When breakdown of Ni(PF3)3 already adsorbed on Ni/Si-terminated NiSi(111) into Ni(PF3)2* and PF3* is calculated with harmonic transition-state theory on RPBE//rev-vdW-DF2 (remark: an earlier saddle may be higher), the decadic logarithm of the forward rate coefficient in s⁻¹ at 200 °C is 4.5, the decadic logarithm of the forward rate coefficient in s⁻¹ at 300 °C is 5.8, the decadic logarithm of the forward rate coefficient in s⁻¹ at 400 °C is 6.7 and the log₁₀(k_−1/s⁻¹), reverse step, per site with θ = 1 for each reacting adsorbate, T = 300 °C is 2.3.
When interstitial B in trigonal Te [P3121] is calculated with hybrid DFT (HSE06) (remark: an unsure finite-size correction; a lower state may be missing; a charge may not be stable; unreliable, as a larger cell changes the relaxation energy greatly; this method missed its lab check on levels), the lattice reorganization energy λ (h⁺ capture, initial q = -1) is 0.21 eV and the average phonon energy for hole capture in charge state -1 is 13 meV.
When a single Pd adatom on suspended graphene with a Stone–Wales (55-77) defect (at the relaxed adatom position) is calculated with r²SCAN+rVV10, the net Bader charge of Pd is 0.24 e, the Hirshfeld magnetic moment of Pd is 0.00 μB, the M_tot is 0 μB and the d_min(Pd–C) is 2.10 Å.
We ran r²SCAN ΔSCF on r²SCAN+rVV10 geometries on an N atom (bonded to H and 2 C, and to Ir of the surface) of intact adsorbed HNMe2 on bare (111)-oriented iridium surface (at a coverage of 0.98/nm²) (remark: not checked against measurements) and found that its core-level N 1s binding-energy shift (relative to N bonded to H and 2 C in gaseous HNMe2, after adding the adsorbate-free surface's work function) is 0.62 eV, its initial-state part of the N 1s shift (relative to N bonded to H and 2 C in gaseous HNMe2, after adding the adsorbate-free surface's work function) is 3.79 eV and its final-state (screening) part of the N 1s shift (relative to N bonded to H and 2 C in gaseous HNMe2, after adding the adsorbate-free surface's work function) is -3.17 eV.
When one Li atom on suspended single-layer 1T-PtS2 with a closest-spaced pair of V_S, one per face is calculated with rev-vdW-DF2 on r²SCAN+rVV10 geometries (remark: not checked against measurements; the empty opening is metastable), the through-sheet diffusion barrier from where the atom lands is 1.48 eV.
We ran r²SCAN+rVV10 on tricarbonyl(trimethylenemethane)ruthenium adsorbed on a full inhibitor layer of acetic acid (bound by AcOH + OH* → C2H3O2* + H2O; 4.1 per nm²) on amorphous TiO2 with 4.1 OH per nm² (1.46 nm² cell) (remark: one patch of a glass that a learned potential made) and found that its d(O_ads–Ti_surf), shortest is 3.41 Å, its vertical distance of the precursor's Ru above the undisturbed layer's highest heavy atom is -0.1 Å and its net charge of the adsorbed molecule by Bader charge analysis is 0.00 e.
We ran ωB97M-V/SMD//B3LYP-D4 on aqueous-phase scission of the hafnium–oxygen bond in Hf(OH)3-OHf(OH)3 (a molecular model for HfO2) by the HF2⁻ ion (1 M etchant, 3 extra explicit solvent waters, competing path to the lowest found, bond from metal to incoming group forms first) (remark: this method missed its lab check; the metal has fewer neighbors than in many solids, so may react far more easily than its film; the metal may hold too few waters; ωB97M-V's barriers on metals are below measured ones; forms with a further bridge, which can be much lower, were left out) and found that its activation free energy at 25 °C (largest rise from the reactants or any earlier minimum) is 48.7 kJ/mol.
We ran LAK on r²SCAN geometries on an O atom (bonded to 2 In and 2 Zn; 2.37 Å from the defect) at interstitial H (charge -1; as H on metal; nearest metals In at 1.7 Å, Zn at 2.4 Å, Zn at 2.4 Å, Zn at 2.5 Å and In at 2.8 Å) in In-Ga-Zn oxide (amorphous, 3:1:2 metal atomic ratio) (remark: such values missed their lab check; a learned potential made the glass; usually not the lowest form at this charge; the sign means little, as η is near 1) and found that its ¹⁷O quadrupolar coupling constant C_Q is 2.31 MHz.